First-principles data

Calculations on one triplet O2 molecule in hydrogenated amorphous silicon carbide (SiC:H) with 42% H (modelled as Si40C44H60) (at one cell's bottleneck, centred 1.3 Å from the nearest atom of the undisturbed glass, closest contact O to H 2.06 Å, at the transition state) with r²SCAN+rVV10 (remark: the glass is a bond-switching model; the search can miss sites where the gas takes an electron or reacts) yield a Bader charge of the molecule of -0.08 e, a share of the free molecule's spin that stays on it of 0.97, a bond length in the molecule of 1.226 Å, a largest displacement of an atom of the glass of 1.36 Å and a strain energy of the glass of 0.34 eV.

With r²SCAN+rVV10, we obtain for one H2O molecule in hydrogenated a-SiCN containing 21 atom % H (Si46N32C26H28 supercell) (guest stationary in the most stable position of one cell, its centre 2.14 Å from the nearest atom of the empty glass, nearest guest–host pair H–N at 2.00 Å) (remark: the glass is a bond-switching model; for the intact gas, which may also react with the glass) a Bader charge of the molecule of -0.02 e, a longest bond length in the molecule of 0.982 Å, a largest displacement of an atom of the glass of 1.32 Å and a strain energy of the glass of 0.01 eV.

With r²SCAN+rVV10, we obtain for one CH4 molecule in densified vitreous SiO2 (single-cell bottleneck in a ring containing 8 silicon and 8 oxygen atoms, center-to-nearest-atom distance 1.65 Å in the pristine glass, closest approach 1.94 Å between H and O, evaluated at the transition state) (remark: the glass is a bond-switching model) a Bader charge of the molecule of 0.00 e, a longest bond length in the molecule of 1.087 Å, a largest displacement of an atom of the glass of 1.08 Å, a strain energy of the glass of 1.25 eV and a strain energy that stays once the gas is removed of 0.08 eV.

Calculations on one H2 molecule in vitreous TiO2 (single-cell bottleneck in a ring containing 5 titanium and 5 oxygen atoms, center-to-nearest-atom distance 1.67 Å in the pristine glass, closest approach 2.03 Å between H and O, evaluated at the transition state) with r²SCAN+rVV10 (remark: a learned potential made the glass; for the intact gas, which may also react with the glass) yield a Bader charge of the molecule of -0.01 e, a bond length in the molecule of 0.738 Å, a largest displacement of an atom of the glass of 0.52 Å and a strain energy of the glass of 0.40 eV.

Calculations on one CO molecule in BPSG oxide with atomic ratios B/Si = 3/14 and P/Si = 2/14 (simulation cell Si28B6P4O75) (guest stationary in the most stable position of one cell, its centre 3.15 Å from the nearest atom of the empty glass, nearest guest–host pair C–B at 2.90 Å) with r²SCAN+rVV10 (remark: the glass is a bond-switching model) yield a Bader charge of the molecule of 0.00 e, a bond length in the molecule of 1.135 Å, a largest displacement of an atom of the glass of 0.07 Å and a strain energy of the glass of 0.01 eV.

Calculations on one triplet O2 molecule in hydrogenated amorphous carbon (a-C:H, 36 at.% H, C96H54 cell) (guest stationary in the most stable position of one cell, its centre 2.17 Å from the nearest atom of the empty glass, nearest guest–host pair O–H at 2.18 Å) with r²SCAN+rVV10 (remark: the glass is a bond-switching model; the search can miss sites where the gas takes an electron or reacts) yield a Bader charge of the molecule of -0.21 e, a share of the free molecule's spin that stays on it of 0.90, a bond length in the molecule of 1.245 Å, a largest displacement of an atom of the glass of 0.20 Å and a strain energy of the glass of 0.05 eV.

Calculations on one HCl molecule in organosilicate glass (SiCOH) with CH3/Si = 2/3 (Si27C18O45H54 model) (guest stationary in the most stable position of one cell, its centre 2.67 Å from the nearest atom of the empty glass, nearest guest–host pair H–O at 1.80 Å) with r²SCAN+rVV10 (remark: the glass is a bond-switching model) yield a Bader charge of the molecule of -0.02 e, a bond length in the molecule of 1.307 Å, a largest displacement of an atom of the glass of 0.30 Å and a strain energy of the glass of 0.05 eV.

With r²SCAN+rVV10, we obtain for one NH3 molecule in vitreous Si4O5N2 (guest stationary in the most stable position of one cell, its centre 2.32 Å from the nearest atom of the empty glass, nearest guest–host pair N–Si at 2.01 Å) (remark: a learned potential made the glass) a Bader charge of the molecule of 0.05 e, a longest bond length in the molecule of 1.023 Å, a largest displacement of an atom of the glass of 0.25 Å and a strain energy of the glass of 0.89 eV.

With r²SCAN+rVV10, we obtain for one Cl2 molecule in phosphosilicate glass (PSG) with P:Si = 1:8 (Si32P4O74 model) (transition state with closest guest–host pair Cl···O at 2.73 Å, in one cell's bottleneck centred 2.1 Å from the nearest atom of the glass without the guest) (remark: the glass is a bond-switching model; what the saddle joins is unconfirmed; the top is approximate, as no saddle converged) a Bader charge of the molecule of 0.03 e, a bond length in the molecule of 1.980 Å, a largest displacement of an atom of the glass of 0.71 Å and a strain energy of the glass of 0.86 eV.

With r²SCAN+rVV10, we obtain for one Cl2 molecule in fluorosilicate glass (SiOF) with 7% F (modelled as Si36F8O68) (at one cell's lowest site, centred 2.8 Å from the nearest atom of the undisturbed glass, closest contact Cl to O 2.82 Å, at rest) (remark: the glass is a bond-switching model) a Bader charge of the molecule of 0.01 e, a bond length in the molecule of 1.978 Å, a largest displacement of an atom of the glass of 0.24 Å and a strain energy of the glass of 0.06 eV.

With r²SCAN+rVV10, we obtain for one CH4 molecule in Si32C16O48H32 model of organosilicate glass (SiCOH) in which one bridge in four is CH2 (lowest-energy interstitial site of one cell, centre 2.69 Å from the nearest pristine host atom, shortest nonbonded contact H···H 2.36 Å, static configuration) (remark: the glass is a bond-switching model) a Bader charge of the molecule of 0.00 e, a longest bond length in the molecule of 1.093 Å, a largest displacement of an atom of the glass of 0.08 Å and a strain energy of the glass of 0.01 eV.

With r²SCAN+rVV10, we obtain for one triplet O2 molecule in hydrogenated a-SiCN containing 39 atom % H (Si36N22C28H54 supercell) (TS, one cell's bottleneck, 12 Si/5 C/7 N ring, center 1.47 Å from nearest pristine-glass atom, min. contact 2.00 Å (O–H)) (remark: the glass is a bond-switching model; the search can miss sites where the gas takes an electron or reacts) a Bader charge of the molecule of -0.08 e, a share of the free molecule's spin that stays on it of 0.96, a bond length in the molecule of 1.227 Å, a largest displacement of an atom of the glass of 1.03 Å and a strain energy of the glass of 0.55 eV.